Q: What does HSE06 give for ZrO2 (space group Pbcn)?
A: The mean electron mass is 1.36 electron masses.

Q: What does PBEsol give for ordered Mg0.25Cd0.25Zn0.5O (space group I-4m2) (remark: doubtful: the gap is so narrow that the bands may be inverted)?
A: The mean electron mass is 0.20 electron masses.

Task: estimate the r2SCAN result for SrGaTaO5 (space group C2/c).
Answer: mean electron mass 0.75 electron masses

Q: What does r2SCAN give for Ta3Mn3Co3Al2Ga (space group Imm2) (remark: doubtful)?
A: The mean electron mass is 1.18 electron masses.

Task: estimate the r2SCAN+D3(BJ)-ATM result for MoReS4 (space group Pm) (remark: doubtful: the gap is so narrow that the bands may be inverted).
Answer: mean electron mass 1.46 electron masses

Q: What does PBEsol+D3 give for MgZn2Se3 (space group I-4m2)?
A: The mean electron mass is 0.12 electron masses.

Task: estimate the BLYP result for Ba2SeH2 (space group P-3m1).
Answer: mean electron mass 0.65 electron masses

Q: What does r2SCAN+rVV10 give for Cs5CuSb2 (space group R-3m)?
A: The mean electron mass is 0.47 electron masses.

Task: estimate the PBEsol result for NaZn2InS4 (space group Cm).
Answer: mean electron mass 0.18 electron masses

Q: What does HSE06 give for ordered Ga0.5Al0.5P0.25Sb0.5As0.25 (space group Pmm2)?
A: The mean electron mass is 0.15 electron masses.

Task: estimate the r2SCAN result for Ca3In2As4 (space group C2/m).
Answer: mean electron mass 0.32 electron masses

Q: What does r2SCAN+rVV10 give for a 2D slab of NaTaOCl4 (space group C2/m) (1 ML)?
A: The mean electron mass is 1.19 electron masses.

Q: What does PBEsol give for ordered Ba2SiTe2.5S1.5 (space group P1)?
A: The mean electron mass is 0.61 electron masses.

Task: estimate the SOGGA result for CsK2CdF5 (space group Immm).
Answer: mean electron mass 0.53 electron masses

Q: What does LDA give for a 2D slab of SnCl2 (space group C2/m) (layer count 2)?
A: The mean electron mass is 0.60 electron masses.

Task: estimate the PBEsol result for ordered Cs0.5K0.5CN5O2 (space group P1) (remark: doubtful).
Answer: mean electron mass 7.83 electron masses

Task: estimate the HSEsol result for a 2D slab of PtS2 (space group R-3m) (1 ML).
Answer: mean electron mass 0.35 electron masses

Task: estimate the HISS result for BaCaZnN2 (space group I4mm) (remark: doubtful).
Answer: mean electron mass 0.46 electron masses

Task: estimate the r2SCAN+rVV10 result for Ti3Pt2NiSi3 (space group Imm2).
Answer: mean electron mass 1.50 electron masses

Task: estimate the vdW-DF2 result for KIn2F7 (space group Cmmm).
Answer: mean electron mass 0.47 electron masses

Task: estimate the PBEsol result for RbLiSnBrCl5 (space group P1).
Answer: mean electron mass 0.90 electron masses

Q: What does AM05 give for Ba4SO3 (space group P-43m)?
A: The mean electron mass is 0.41 electron masses.

Task: estimate the rVV10 result for ordered In0.25Ga0.75Se0.875S0.125 (space group Cm) (remark: doubtful: the gap is so narrow that the bands may be inverted).
Answer: mean electron mass 0.06 electron masses

Task: estimate the PBEsol result for PdPtOCl2 (space group C2/c) (remark: doubtful).
Answer: mean electron mass 1.49 electron masses

Task: estimate the mTASK result for ordered In0.2Al0.8As0.2P0.8 (space group Imm2).
Answer: mean electron mass 0.34 electron masses

Task: estimate the HISS result for SrHN (space group I4mm).
Answer: mean electron mass 0.34 electron masses

Task: estimate the HSE12s result for CaZrO3 (space group R-3).
Answer: mean electron mass 1.95 electron masses

Task: estimate the TASK result for Ba4TeSeH4 (space group Cmmm).
Answer: mean electron mass 0.54 electron masses

Q: What does rVV10 give for a 2D slab of MoTe2 (space group P-6m2) (1 ML)?
A: The mean electron mass is 0.58 electron masses.

Task: estimate the PBEsol result for Li4Ge2S5O (space group Cm).
Answer: mean electron mass 0.37 electron masses

Q: What does PBEsol give for Zn3SnSi2O9 (space group C2)?
A: The mean electron mass is 0.41 electron masses.

Q: What does optB86b-vdW give for SnPtO4 (space group C2/m) (remark: doubtful)?
A: The mean electron mass is 2.09 electron masses.